{"compound": "hydroxylated wurtzite ZnO(0001), with 5.6 bridging OH per nm²", "system": "surface Zn atom (bonded to 3 O, and to N of the adsorbate; 1.1 Å below the adsorbate-free surface's top heavy atom) beside the adsorbed product of the step O-H* + In(NMe2)3 → O-In(NMe2)2* + HNMe2, coverage 0.92 per nm²", "method": "r2SCAN ΔSCF on r2SCAN+rVV10 geometries", "remark": "its lab check passed, but had no case like this; the slab has an unscreened polarization field; the product may have lower forms; less sure, as electrons probably drifted into a level that the hole pulls down", "final-state (screening) part of the Zn 2p3/2 shift (relative to the substrate's own line) [eV]": 0.00}